Computed values

When a shorted capacitor of polar (Pca21) Hf0.5Zr0.5O2 (001) between O-ended RuO2(100) electrodes (8 cation planes thick, ordered alloy, rutile RuO2 strained to fit the film, abrupt single-domain model, polarization counted from cubic fluorite, with 1 O added for each outermost cation at its top interface, polarized toward the top interface) is calculated with PBEsol with a finer k-mesh on r2SCAN+rVV10 geometries (remark: not checked against measurements; an energy is sensitive to spin; the reference film became distorted at an interface; includes any change in the interface's reconstruction), the energy change from the stoichiometric interface (relative to O2 at 0 K, uncorrected) is -0.24 eV per O added.